Simulation summary

## isolated slab with 6 metal-atom layers built from bulk antipolar Pbca Hf₀.₅Zr₀.₅O₂ in the (100) orientation, indexed on a 10.0 × 5.2 × 5.1 Å cell, Hf and Zr in alternate planes, with 2 HF taken up on each face per 27 Å² cell
one-shot HSE06 on r²SCAN+rVV10 orbitals and geometries results
remark: not checked against measurements; sensitive to the arrangement of H; the k-mesh can miss a band edge
ionisation energy (mean of both faces): 8.83 eV
electron affinity (mean of both faces): 2.98 eV
calculated band gap (counting any surface states): 5.85 eV

## t-HfO₂ (112) slab in vacuum (P42/nmc, 8 cation layers), indexed on a 3.6 × 3.6 × 5.2 Å cell, with 3 HCl taken up on each face per 36 Å² cell
one-shot HSE06 on r²SCAN+rVV10 orbitals and geometries results
remark: this method missed its lab check; it may have no barrier to the lower form; sensitive to the arrangement of H; only metastable; the k-mesh can miss a band edge
ionisation energy (from the bulk band edge, face with the higher vacuum level): 9.70 eV
ionisation energy (from the bulk band edge, face with the lower vacuum level): 9.55 eV